{"compound": "trigonal SbI₃", "system": "iodine self-interstitial (Iᵢ)", "method": "r²SCAN+rVV10 with HSE06 band edges", "remark": "further charges may be stable", "transition level above valence band (+3/+1) [eV]": 0.01, "transition level below conduction band (+3/+1) [eV]": 2.61, "transition level above valence band (+1/-1) [eV]": 1.09, "transition level below conduction band (+1/-1) [eV]": 1.52}
{"compound": "CuTb₃SiSe₇", "space_group": "P6₃", "system": "zirconium-for-terbium substitution (Zr(Tb))", "method": "hybrid DFT (HSE06)", "remark": "4f levels left out", "transition level above valence band (+1/0) [eV]": 1.56, "transition level below conduction band (+1/0) [eV]": 0.79}
{"compound": "chalcopyrite InGaP2", "space_group": "I-42d", "system": "Mg on Ga's site", "method": "hybrid DFT (HSE06)", "transition level above valence band (0/-1) [eV]": 0.04, "transition level below conduction band (0/-1) [eV]": 1.93}
{"compound": "AlMg₂AgSe₄", "space_group": "I-42m", "system": "antisite aluminum on the magnesium sublattice (Al(Mg))", "method": "DD-RSH-CAM", "remark": "further charges may be stable", "transition level above valence band (+1/-1) [eV]": 3.60, "transition level below conduction band (+1/-1) [eV]": 0.09}
{"compound": "wolframite-type MgMoO4", "space_group": "P2/c", "system": "N on O's site, site 4g at 0.24 0.12 0.6", "method": "hybrid DFT (HSE06)", "remark": "further charges may be stable", "transition level above valence band (+3/+2) [eV]": 1.39, "transition level below conduction band (+3/+2) [eV]": 2.56, "transition level above valence band (+2/-1) [eV]": 1.82, "transition level below conduction band (+2/-1) [eV]": 2.12}
{"compound": "InGaZnO4", "space_group": "P2/m", "system": "Li on Zn's site next to a vacancy of In, an ordered alloy", "method": "PBE0", "remark": "Li_Zn–v_In(0) can rearrange into a lower defect; the host may rearrange around Li_Zn–v_In(0); the host may rearrange around Li_Zn–v_In(-1); Li_Zn–v_In can rearrange into a lower defect", "transition level above valence band (0/-1) [eV]": 1.38}
{"compound": "CdI2-type NiO₂", "system": "vacant nickel site (Vac(Ni))", "method": "hybrid DFT (HSE06)", "transition level above valence band (+1/0) [eV]": 1.63, "transition level below conduction band (+1/0) [eV]": 0.85, "transition level above valence band (0/-1) [eV]": 2.07, "transition level below conduction band (0/-1) [eV]": 0.41, "transition level above valence band (-1/-2) [eV]": 2.35, "transition level below conduction band (-1/-2) [eV]": 0.13}
{"compound": "YP₅O₁₄", "space_group": "C2/c", "system": "vacant yttrium site (Vac(Y)), site 4e at 0 0.47 0.25", "method": "hybrid DFT (HSE06)", "remark": "further charges may be stable", "transition level above valence band (-2/-3) [eV]": 3.07, "transition level below conduction band (-2/-3) [eV]": 4.42}